Calculated properties

We ran transition-state theory on optB88-vdW//r2SCAN+rVV10 on the reaction O-H* + HfCp2Cl2 → O-Hf(C5H5)2Cl* + HCl (HfCp2Cl2 = dichlorobis(cyclopentadienyl)hafnium) at a full inhibitor layer of bis(dimethylamino)dimethylsilane (bound by SiMe2(NMe2)2 + H* → SiC4H12N* + C2H7N; 2.1 per nm²) on amorphous SiO₂ with 4.1×10¹⁴ OH/cm² (10 Pa gas pressure, 1.45 nm² cell) (remark: not checked against measurements; an unconfirmed saddle; one patch of a glass that a learned potential made; the slab has a lower form; with estimated vibrations) and found that its activation energy for reaction out of the adsorbed state from the Arrhenius equation at 250 °C is 1.74 eV, its base-10 logarithm of the unimolecular rate constant from the adsorbed state in s⁻¹ at 250 °C is -6.2, its log10 of the backward rate constant (s⁻¹) at 250 °C is 11.2 and its log10 of the reaction probability per impingement at T = 250 °C is -13.7.

When the reaction Ru(dmbd)(CO)3 → Ru(dmbd)(CO)2* + CO* (Ru(dmbd)(CO)3 = tricarbonyl(2,3-dimethylbutadiene)ruthenium) at a full inhibitor layer of aniline (bound by aniline → C6H6N* + ½ H2; 4.5 per nm²) on TiN (100), bare (10 Pa gas pressure, 1.78 nm² cell) is calculated with transition-state theory on optB88-vdW//r2SCAN+rVV10 (remark: not checked against measurements; from a constrained structure, not a true saddle; its electronic state is in doubt; the inhibitors move aside, over an unknown barrier; with estimated vibrations), the activation energy for reaction out of the adsorbed state from the Arrhenius equation at 250 °C is 3.93 eV, the base-10 logarithm of the unimolecular rate constant from the adsorbed state in s⁻¹ at 250 °C is -26.0 and the log10 of the reaction probability per impingement at T = 250 °C is -40.0.